DFT results

Calculations on CaHfN₂ (R-3m, #166) with r2SCAN meta-GGA yield an ε∞ (r2SCAN) of 8.09.
With r2SCAN meta-GGA, we obtain for CaPb3W4O16 (P-4) an ε∞ (r2SCAN) of 4.35.
With r2SCAN meta-GGA, we obtain for KAcN2H2 (R-3m) an ε∞ (r2SCAN) of 4.25.
Calculations on Ca₃BiI₃ (Pmmm, #47) with r2SCAN meta-GGA yield an ε∞ (r2SCAN) of 5.19.
Calculations on Al₂WO₆ (Pnma, #62) with r2SCAN meta-GGA yield an ε∞ (r2SCAN) of 4.29.
With r2SCAN meta-GGA, we obtain for Li2ZnSiC2 (I-42d) an ε∞ (r2SCAN) of 7.69.
With r2SCAN meta-GGA, we obtain for AsTeS₂ (P1, #1) an ε∞ (r2SCAN) of 7.81.
With r2SCAN meta-GGA, we obtain for Mg₂Zn₉GeF₂₄ (C2/m, #12) an ε∞ (r2SCAN) of 2.45.
With r2SCAN meta-GGA, we obtain for Li₄Cu₂AlSn₂BS₁₀ (P222₁, #17) an ε∞ (r2SCAN) of 5.43.
With r2SCAN meta-GGA, we obtain for Ca₂Al₆O₁₁ (Pnnm, #58) an ε∞ (r2SCAN) of 2.90.
Calculations on Zn₃BeTe₄ (P-43m, #215) with r2SCAN meta-GGA yield an ε∞ (r2SCAN) of 7.58.
Calculations on K₃TlNbO₃F₃ (I4mm, #107) with r2SCAN meta-GGA yield an ε∞ (r2SCAN) of 3.16.